First-principles data

Compound, Space group, Case, Theory, Remark, Result
MnNi2, "P2_1/m, monoclinic", uniaxial [100] strain of -1.5%, SevenNet-0 (machine-learned potential), -, elastic strain energy 0.985 meV/atom; uniaxial stress (tension positive) -1.902 GPa
YSc2Hf3N6, C2/m, -, BEEF-vdW, doubtful: it includes the strain energy of another functional's geometry, E_form -1.80 eV/atom
CoPdSn6, "R-3, rhombohedral", -, optPBE-vdW, -, average DOS within approximately ±0.2 eV of the Fermi level 0.675 states/eV per atom
Li3NbS2Se2, Cmm2, +0.8% biaxial strain in the (100) plane, SCAN, -, m_e* 1.78 m_e
V5WFe4, "P4/mmm, tetragonal", -, PET-OMat-S (machine-learned potential), -, elastic stiffness c44 69.78 GPa; polycrystalline Poisson's ratio ν (Hill average) 0.346; isotropic aggregate V_P 5.782 km/s; transverse sound velocity v_t of the polycrystalline aggregate 2.805 km/s; Θ_D (elastic) 404.0 K
CuSn2O3, "P4mm, tetragonal", uniaxial [110] strain of +1.5%, r²SCAN+D3(BJ), -, cell parameter a 3.827 Å; lattice parameter c 13.13 Å; D_calc 6.026 g/cm^3; average nearest-neighbor distance ⟨d_NN⟩ 2.085 Å; distance from tin to the closest atom in its first coordination shell 2.203 Å; longest center-to-vertex distance in the Sn coordination polyhedron 2.244 Å
TiSnPt10P2, "I4/mmm, tetragonal", -, N12-SX, -, average DOS within approximately ±0.4 eV of the Fermi level 0.347 states/eV per atom
Fe3IrN, Pm-3m, -, r²SCAN-L, -, average DOS within approximately ±0.2 eV of the Fermi level 0.929 states/eV per atom; spin polarization around the Fermi energy -33.92 %; largest local spin magnetic moment μ_spin 2.607 μ_B
Ni3PdInBi, "P-6m2, hexagonal", -, r²SCAN, -, E_form 0.10 eV/atom
Cs6O2ClBr, "Cmmm, orthorhombic", at the lattice parameters of Rb6O2ClBr, HSE06, -, calculated E_g (direct) 2.023 eV
Ti2Fe2Ir2AlGa, "P-4m2, tetragonal", -, PBEsol+DMFT, -, largest screened d-shell local moment in the paramagnetic phase 0.051 μ_B; largest equal-time local magnetic moment of any d shell 1.659 μ_B
MgAuSb, P63/mmc, -, r²SCAN, -, D_calc 8.232 g/cm^3; average nearest-neighbor distance ⟨d_NN⟩ 2.851 Å; cell parameter a 4.585 Å; lattice parameter c 7.601 Å; mean Sb-site bond distance (CN = 3) 2.647 Å